DFT results

Within r2SCAN+rVV10, a substrate-free ZrO2 film with a thickness of 6 cation layers, cut parallel to the (111) plane of the polar Pca21 crystal (polar axis c, with 1 × (OH⁻ added on the positive face and H⁺ added on the negative face), doped with 1 Ti for Zr per 46 Å² cell, dopants in the middle layers) (remark: not checked against measurements) is found to have a mean effective coordination number of Ti of 5.7, a mean bond length of Ti of 2.007 Å, a mean Bader charge of Ti of 2.35 e and a mean change in the bond vectors far from the dopants of 0.01 Å.

Within r2SCAN+rVV10, a substrate-free Hf0.5Zr0.5O2 film with a thickness of 6 cation layers, cut parallel to the (111) plane of the polar Pca21 crystal (polar axis c, Hf and Zr in alternate planes, with 1 × (OH⁻ added on the positive face and H⁺ added on the negative face), doped with 1 Ti for Hf per 45 Å² cell, dopants in the outermost cation layer at the polarization's negative face) (remark: not checked against measurements) is found to have a mean effective coordination number of Ti of 5.3, a mean bond length of Ti of 1.975 Å, a mean Bader charge of Ti of 2.31 e and a mean change in the bond vectors far from the dopants of 0.00 Å.